{"compound": "trigonal Cs4 O6 Te1 W1", "space_group": "P3", "method": "HSE06@PBE", "calculated smallest direct gap [eV]": 3.418}
{"compound": "Cd2ZnSTe2", "space_group": "Imm2", "system": "+2% biaxial strain in the (001) plane", "method": "LDA", "calculated smallest direct gap [eV]": 0.612}
{"compound": "trigonal Cu2 Ga1 O4 Sc1", "space_group": "P312", "method": "SCAN", "calculated smallest direct gap [eV]": 1.921}
{"compound": "rhombohedral AlF3", "system": "at the lattice parameters of GaF3", "method": "r²SCAN", "calculated smallest direct gap [eV]": 8.489, "experimental value": "unstrained AlF3 (R-3c): band gap 11.0 eV (approximate value)"}